DFT (r2SCAN) predicts that NiHf6Te2 [P31m] has a density of states within about 0.4 eV of the Fermi energy of 0.564 states/eV per atom. BEEF-vdW predicts that ZnNaK2F6 [Fm-3m] (remark: doubtful: it includes the strain energy of another functional's geometry) has a formation energy per atom of -2.52 eV per atom. hybrid DFT (HSE06) predicts that MgHg2Te3 [Cc] has an a-axis lattice constant of 7.993 angstrom, a lattice parameter b of 13.84 angstrom, a cell length c of 8.011 angstrom, a ρ_calc of 6.429 g cm⁻³, a mean nearest-neighbor separation of 2.813 angstrom and a lattice angle β of the conventional cell of 109.6 degrees. DFT (r2SCAN) predicts that the (110) wurtzite-derived Mg2SbN3 surface (5.1-Å-thick slab) has a calculated minimum direct energy gap of 1.096 eV. PET-OMat-S (machine-learned potential) gives MnBa2B2O6 [C2/m] (remark: not the ground state) a G_VRH of 35.53 GPa, a VRH Young's modulus of 92.62 GPa, a ν_VRH of 0.303, a longitudinal acoustic velocity (polycrystalline average) of 5.037 km s⁻¹, a shear sound speed (polycrystalline) of 2.675 km s⁻¹ and a Debye temperature from elastic constants of 372.9 K. DFT (r2SCAN) predicts that In substituting for Mg (3-fold site) in Ca3Mg7Zn4 [C2/m] (1 in 21) has a density of states within about 0.4 eV of the Fermi energy of 0.510 states/eV per atom. hybrid DFT (HSE06) predicts that BiBaBO4 [C2/m] has a formation energy per atom of -2.24 eV per atom. DFT (r2SCAN) gives Pd substituting for Ni in HfCoNiIn [F-43m] (1 in 8) a density of states within about 0.4 eV of the Fermi energy of 0.309 states/eV per atom, a DOS spin polarization near EF of 17.85 %, a total magnetization of the cell of 15.33 μB and a largest atomic spin magnetic moment of 1.593 μB. DFT (r2SCAN) gives SnNbTi2 [Cmcm] a V/N of 18.0 Å^3/atom. DFT (r2SCAN) gives the (10-10) RhZrAs surface [P-62m] (17.2-Å-thick slab) (remark: doubtful: the cell's symmetry or starting geometry may have kept it from a lower structure) a density of states within about 0.2 eV of the Fermi energy of 0.487 states/eV per atom. DFT (PBEsol) gives a neutral vacancy on the Mg sublattice (next to 3 Ag, 1 Ga and 10 Mg) in GaAg2Mg6 [P-3m1] (36-atom host supercell) a density of states within about 0.4 eV of the Fermi energy of 0.315 states/eV per atom. DFT (r2SCAN) gives a neutral I antisite on the Pt site in a sheet of PtAcI (24-atom cell, chemical potentials of the pure elements) a formation enthalpy of 1.05 eV. DFT (LDA) gives the (100) ZnNiPt2 surface [I4/mmm] (9.7-Å-thick slab) a work function of 5.46 eV. HISS gives PtIrSc2 [P4/mmm] a mean Fermi speed of 9.056 10⁵ m/s. DFT (PBEsol) predicts that the (100) surface of U2Pd2In [P4/mbm] (11.2 Å film) has a mean nearest-neighbor separation of 2.815 angstrom, a slab thickness between the outermost nuclei of 9.503 angstrom and a shortest interatomic distance of 2.801 angstrom. MS-PBEl predicts that the (001) Sn4Pt3 surface [C2/m] (10.8-Å-thick slab) has a calculated energy gap of 0.00 eV.